Simulation summary

r2SCAN+rVV10 predicts that monoclinic AsSc₄Te₄ (space group #12) has an ω_p of 2.59 eV, a Fermi velocity v_F (rms) of 4.72 ×10⁵ m/s, a resistivity–mean free path product (ρλ) of 35.8 ×10⁻¹⁶ Ω m², a lowest free-carrier plasma energy of 2.10 eV, a largest principal plasma frequency of 3.12 eV and a ρ_0λ along the best axis of 26.2 ×10⁻¹⁶ Ω m².

r2SCAN+rVV10 predicts that I-copper tungsten sulfide has a stiffness matrix element C11 of 122 GPa, a stiffness matrix element C12 of 14.4 GPa, a stiffness matrix element C13 of 12.6 GPa, a stiffness matrix element C33 of 28.1 GPa, a stiffness matrix element C44 of 12.9 GPa and a stiffness matrix element C66 of 23.4 GPa.

r²SCAN gives hexagonal intermetallic LuCuSn (space group #194) a V_zz at the Lu nucleus of -4.94 ×10²¹ V/m², an EFG asymmetry parameter η at the Lu site of 0.00, a Lu quadrupolar coupling constant C_Q (absolute value) of 417 MHz, a highest-frequency Lu NQR line of 89.4 MHz, a V_zz at the Cu nucleus of 2.93 ×10²¹ V/m² and an EFG asymmetry parameter η at the Cu site of 0.00.

r2SCAN+U gives orthorhombic francium nickel cobalt fluoride FrNiCoF₆ (space group #74) an average spin moment per Ni atom including induced moments of 2 μ_B and an average spin moment per Co atom including induced moments of 4 μ_B.